Calculated properties

Hf₄AlC₂ [Cmcm, No. 63] | PBEsol | G-modulus 110 GPa | Young's modulus (Y) 270 GPa
Ge₃Se₂S [C2/m, No. 12] | HSE06+D3 | crystallographic density Dx 5.56 g/cm³ | formation energy with respect to competing phases 81 meV per atom
Zr₃Ta₂Ga₃ [P6₃/mcm, No. 193] | r2SCAN+rVV10 | ΔHf -0.55 eV atom⁻¹
ordered In₀.₂₅Ga₀.₇₅N [Cm, No. 8], face: (0 1 0) | a search for surface states (r2SCAN) | calculated total in-gap energy width of surface states 0.04 eV | calculated extent of occupied surface states into the band gap 0.00 eV | calculated intrusion of empty surface bands into the bulk gap 0.04 eV
Ir₂ZnSi [P4/mmm, No. 123] | r2SCAN | mean atomic volume 13.3 Å³/atom
Li₄Mn₃Cl₁₀ [C2/m, No. 12] | r2SCAN+U+rVV10 (remark: the magnetic order is undecided) | magnetic moment 0.29 μ_B/atom
MnSnI₄ [P2/c, No. 13] | r2SCAN+rVV10 | G-modulus 8 GPa | Young's modulus (Y) 21 GPa
ordered Sc₂Te₂.₅S₀.₅ [C2/m, No. 12], neutral sulfur vacancy | r2SCAN+rVV10 | total magnetic moment difference (cell with one vacancy minus perfect cell) 1.03 μ_B
Hf₂TcPd [Fm3̄m, No. 225], oxygen interstitial defect | r2SCAN | interstitial oxygen binding energy 3.04 eV | ΔV_rel(O_i) 8.6 Å³ | ΔM_tot of the cell on adding one O atom 0.00 μ_B
zincblende silicon carbide | an optimally tuned hybrid (PBE-based) | calculated optimally tuned hybrid-functional separation between the lowest direct gap and the fundamental gap 3.47 eV | optimally tuned short-range exact-exchange fraction 24.1 % | spatial spread of the Wannier orbital on which the hybrid functional is tuned 2.06 Å²
FeCo₂B (121) [Pnma, No. 62] | r2SCAN | work function 4.77 eV
Ge₃AsP₂ (201̄) [C2/m, No. 12] | r2SCAN+rVV10 | valence band maximum below the vacuum level 5.34 eV